Computed values

TaBiO5 (space group P4/n) was studied in vdW-DF3-opt2, where its mean electron effective mass equals 0.50 m_e.

Within DFT-PBEsol, monoclinic SnPtO4 (space group P2/m, #10) is found to have a mean electron effective mass of 3.36 m_e.

Within HLE17, monoclinic Ca2CdIBr5 (space group Cm, #8) is found to have a mean electron effective mass of 0.58 m_e.

K2Ta2SeS3 (space group P3m1) was studied in WC, where its mean electron effective mass equals 0.74 m_e.

Within LDA+U, tetragonal AgPN2 (space group I-42d, #122) is found to have a mean electron effective mass of 0.53 m_e.

Within AM05, monoclinic Ba2SrCaSe4 (space group P2/m, #10) (remark: doubtful) is found to have a mean electron effective mass of 0.41 m_e.

Within GLLB-SC, NaSnBr3 (space group Cmc21) is found to have a mean electron effective mass of 0.66 m_e.

monoclinic InGa2Al3As4Bi2 (space group Cm, #8) was studied in DFT-HSE06 (remark: doubtful: the gap is so narrow that the bands may be inverted), where its mean electron effective mass equals 0.05 m_e.

Lu3ScSe3O4 (space group Amm2) was studied in DFT-PBEsol (remark: doubtful: the k-mesh, or the interpolation on it, may be too coarse), where its mean electron effective mass equals 0.08 m_e.

Within vdW-DF-cx, monoclinic MgZnGe2O6 (space group C2/c, #15) is found to have a mean electron effective mass of 0.31 m_e.

Sc3In3Al2N8 (space group P2/m) was studied in DFT-r2SCAN, where its mean electron effective mass equals 0.87 m_e.

Within DFT-r2SCAN, monoclinic Y3Ag4InS8 (space group C2/m, #12) is found to have a mean electron effective mass of 0.32 m_e.